First-principles data

1. Ta4C3 (tantalum carbide) (R3m, #160), neutral carbon-site vacancy (V_C) (site 1 of 3), supercell of 28 atoms, under carbon-rich conditions: DFT-PBE formation energy E_f 1.97 eV
2. ordered ZnS0.5Se0.5 (P3m1, #156), neutral zinc-site vacancy (V_Zn) (next to 3 S and 1 Se), 36-atom cell, chemical potentials of the pure elements: DFT-PBEsol formation energy E_f 3.51 eV
3. ordered Ge0.4Si0.6 (Cm, #8), neutral germanium-site vacancy (V_Ge) (next to 4 Si), supercell of 30 atoms, under silicon-rich conditions: DFT (LDA) (remark: doubtful: it includes the strain energy of another functional's geometry) formation energy E_f 3.79 eV
4. ordered CdS0.5Se0.5 (P3m1, #156), neutral selenium-site vacancy (V_Se) (site 1 of 2), 32-atom cell, chemical potentials of the pure elements: PET-OMat-S (machine-learned potential) formation energy E_f 2.64 eV
5. w-indium nitride, neutral nitrogen self-interstitial (N_i), supercell of 36 atoms, under nitrogen-rich conditions: PET-OMat-S (machine-learned potential) formation energy E_f 3.12 eV
6. ordered InSb0.75P0.25 (P-43m, #215), neutral indium on the antimony site (In_Sb), 32-atom cell, chemical potentials of the pure elements: MACE-MPA-0 (machine-learned potential) formation energy E_f 0.85 eV
7. InGaAl2O6 (indium gallium aluminum oxide) (Cm, #8), neutral oxygen-site vacancy (V_O) (next to 3 Al and 1 Ga), 30-atom cell, chemical potentials of the pure elements: DFT (LDA) formation energy E_f 5.78 eV
8. TiCrC2 (titanium chromium carbide) (R-3m, #166), neutral carbon self-interstitial (C_i), 28-atom cell, chemical potentials of the pure elements: WC (remark: doubtful: it includes the strain energy of another functional's geometry) formation energy E_f 3.61 eV
9. TaWMo2N4 (tantalum tungsten molybdenum nitride) (P3m1, #156), neutral carbon interstitial (C_i), 32-atom cell, chemical potentials of the pure elements: SevenNet-l3i5 (machine-learned potential) formation energy E_f 3.03 eV
10. HfTiSe2Te2 (P3m1, #156), neutral hafnium on the titanium site (Hf_Ti), 24-atom cell, chemical potentials of the pure elements: PBE+D3(BJ) formation energy E_f -0.46 eV
11. α-quartz GeO2 (P3121), neutral Cu interstitial, 27-atom cell, Ge-rich: revPBE (remark: doubtful: it includes the strain energy of another functional's geometry) formation energy E_f 2.60 eV
12. Sb2SSeI2 (Pmn2_1, #31), neutral sulfur on the antimony site (S_Sb) (3-fold site), 24-atom cell, chemical potentials of the pure elements: SevenNet-0+D3(BJ) (machine-learned potential) formation energy E_f 1.47 eV